formula	space group	case	theory	result
Cu₂CoBr₄	No. 121	(101) slab, 4.9 Å thick film	HSE06 hybrid DFT	surface energy per unit area 0.07 J/m^2
Rb₂ZrCl₂I₄	No. 12	niobium replacing zirconium, 1 of 4 replaced	DFT (PBEsol)	total spin magnetic moment of the cell 1 μB; maximum local spin moment 0.641 μB